| Compound | Symmetry | Case | measured | Theory | Remark | Result |
|---|---|---|---|---|---|---|
| MoSrS3 | Pm-3m | - | - | DFT-r2SCAN | - | mean density of states in a window of roughly ±0.2 eV centred on EF 0.504 states/eV per atom |
| AlIrCa2O6 | C2/m | - | - | OFR2 | - | mean density of states in a window of roughly ±0.2 eV centred on EF 0.499 states/eV per atom; spin polarization ratio near the Fermi energy -21.00 %; maximum local spin moment 0.736 Bohr magnetons |
| NbZrSe2Te2 | P-3m1 | constrained to the ZrTiSe2Te2 lattice | - | DFT-r2SCAN | - | mean density of states in a window of roughly ±0.2 eV centred on EF 0.589 states/eV per atom |
| GaMnGe | P4/nmm | +2% biaxial strain parallel to (001) | unstrained GaMnGe (Cu2Sb type, P4/nmm): ordered moment 1.66 μB (for Mn, M(I) site) | DFT-PBEsol | - | mean density of states in a window of roughly ±0.2 eV centred on EF 0.712 states/eV per atom; spin polarization ratio near the Fermi energy -60.34 %; maximum local spin moment 1.678 Bohr magnetons; average in-plane normal stress (+ tensile, − compressive) 4.800 GPa |
| HfMoNb | P4/nmm | - | - | SCAN+rVV10 | - | mean density of states in a window of roughly ±0.2 eV centred on EF 1.158 states/eV per atom |
| rock salt NbC | Fm-3m | [110]–[001] shear strain: +1.12% | - | DFT-HSE06 | doubtful: the differences between the cells may be largely numerical noise or rounding | mean density of states in a window of roughly ±0.2 eV centred on EF 0.285 states/eV per atom; average Fermi velocity 10.33 10⁵ m/s |
| Hf2CAs | P63/mmc | +2% biaxial strain in the (0001) plane, other dimensions held | - | SCAN | - | mean density of states in a window of roughly ±0.2 eV centred on EF 0.428 states/eV per atom |
| Ga2AuPd | P4/mmm | - | - | mBEEF | - | mean density of states in a window of roughly ±0.2 eV centred on EF 0.255 states/eV per atom |
| Ga2Co2Lu | I4/mmm | - | - | DFT-HSE06 | - | mean density of states in a window of roughly ±0.2 eV centred on EF 0.369 states/eV per atom |
| orthorhombic CuSrO2 | - | -2% axial strain in the [010] direction | - | DFT (LDA) | - | mean density of states in a window of roughly ±0.2 eV centred on EF 0.743 states/eV per atom; maximum local spin moment 0.000 Bohr magnetons |
| Ta2FeKO6 | Fm-3m | - | - | DFT-r2SCAN | not the ground state; doubtful: the run may have ended in a false, metastable or unconverged electronic or spin state | mean density of states in a window of roughly ±0.2 eV centred on EF 0.655 states/eV per atom; spin polarization ratio near the Fermi energy -74.60 %; maximum local spin moment 3.284 Bohr magnetons |
| Al6CuNiAg2 | Amm2 | - | - | DFT-PBEsol | doubtful | mean density of states in a window of roughly ±0.2 eV centred on EF 0.251 states/eV per atom |
| LuTe | P-6m2 | constrained to the HfTe lattice | - | SCAN | - | mean density of states in a window of roughly ±0.2 eV centred on EF 0.857 states/eV per atom; average Fermi velocity 4.205 10⁵ m/s |
| Cd2SrBa | R3m | - | - | SOGGA | - | mean density of states in a window of roughly ±0.2 eV centred on EF 0.869 states/eV per atom; average Fermi velocity 3.133 10⁵ m/s |
| AlNiPdHf | P63mc | - | - | DFT-PBEsol | - | mean density of states in a window of roughly ±0.2 eV centred on EF 0.592 states/eV per atom; energy relative to the P-3m1 phase 11.34 meV atom⁻¹ |
| Ni2PtTiSi4 | Pm | -3% axial strain along [001] at fixed cross-section | - | WC | - | mean density of states in a window of roughly ±0.2 eV centred on EF 0.557 states/eV per atom; energy difference ΔE with respect to the unstrained lattice 8.934 meV atom⁻¹; stress along the uniaxial loading direction (positive for tension) -7.238 GPa |
| AuIrCa | Imma | - | - | DFT-HSE06 | doubtful: the k-mesh, or the interpolation on it, may be too coarse | mean density of states in a window of roughly ±0.2 eV centred on EF 0.532 states/eV per atom |
| Mo4TaZr | Cmmm | - | - | MVS | - | mean density of states in a window of roughly ±0.2 eV centred on EF 0.507 states/eV per atom |
| AlNiHf | P-62m | -3.6% axial strain along [1-100] at fixed cross-section | - | DFT-PBEsol | - | mean density of states in a window of roughly ±0.2 eV centred on EF 0.435 states/eV per atom; stress along the uniaxial loading direction (positive for tension) -9.780 GPa |
| AlB2-type NbB2 | - | [11-20]–[0001] shear strain: +4.5% | - | optPBE-vdW | - | mean density of states in a window of roughly ±0.2 eV centred on EF 0.366 states/eV per atom; average Fermi velocity 7.696 10⁵ m/s; energy difference ΔE with respect to the unstrained lattice 12.57 meV atom⁻¹; shear stress 9.353 GPa |
| WYO4 | Cmmm | +3% biaxial strain parallel to (010), zero out-of-plane strain | - | DFT-PBEsol | - | mean density of states in a window of roughly ±0.2 eV centred on EF 0.409 states/eV per atom; energy difference ΔE with respect to the unstrained lattice 36.13 meV atom⁻¹; average in-plane normal stress (+ tensile, − compressive) 14.59 GPa |
| PbPd2 | P63/mmc | +2% biaxial strain parallel to (0001), zero out-of-plane strain | - | DFT-r2SCAN | doubtful: the average over energy may be far from the value at the Fermi level itself, and can even change the other way | mean density of states in a window of roughly ±0.2 eV centred on EF 0.500 states/eV per atom |
| LiScTaCoCu2Al3 | Pm | -1.6% biaxial strain in the (001) plane | - | r²SCAN+SOC | - | mean density of states in a window of roughly ±0.2 eV centred on EF 0.646 states/eV per atom |
| Au2Ag6Bi | Immm | +2.25% shear strain between [100] and [001] | - | MS-PBEl | doubtful | mean density of states in a window of roughly ±0.2 eV centred on EF 0.254 states/eV per atom |